{"compound": "As4Nb9S8", "space_group": "P-62m, No. 189", "system": "(0001) facet", "method": "r2SCAN", "work function [eV]": 5.73}